Computed values

crystal	space group	method	stiffness coefficient c44 [GPa]	stiffness coefficient c55 [GPa]	stiffness coefficient c66 [GPa]	stiffness coefficient c15 [GPa]	stiffness coefficient c25 [GPa]	stiffness coefficient c35 [GPa]
AgCuSnTe₃	P2₁/m, no. 11	r²SCAN+rVV10	8.5	4.0	27.2	-3.6	4.4	-8.3